DFT results

Calculations on Zr₈N₅ in P4̄m2 with PBEsol yield an energy of formation of -1.5 eV/atom.
Calculations on ZrSn₂O₆ in P3̄1m with r²SCAN yield an energy of formation of -2.4 eV/atom.
Calculations on ThZrC2 in R-3m (no spin) with r²SCAN yield an energy of formation of -0.6 eV/atom.
Calculations on Nb₁₃Rh₃ in Amm2 with r²SCAN yield an energy of formation of -0.2 eV/atom.
With r2SCAN+U, we obtain for CsK₂CrO₄ in I4̄2m an energy of formation of -2.0 eV/atom.
With r2SCAN+rVV10, we obtain for ScTaGe in I4/mmm an energy of formation of -0.7 eV/atom.
Calculations on Ti8C2N3 in C2/m with PBEsol yield an energy of formation of -1.3 eV/atom.
With r²SCAN, we obtain for bismuth ruthenate in Fd3̄m (spin-unpolarized) an energy of formation of -1.2 eV/atom.
With r²SCAN, we obtain for Ti₂TaC₂ in C2/m an energy of formation of -0.8 eV/atom.
With PBEsol, we obtain for Sr₂Ag₃In in Cm an energy of formation of -0.3 eV/atom.
Calculations on Sr4SnN4 in P-1 with r²SCAN yield an energy of formation of -0.7 eV/atom.
Calculations on NiPd₃Sb₂ in Cmc2₁ with r²SCAN yield an energy of formation of -0.4 eV/atom.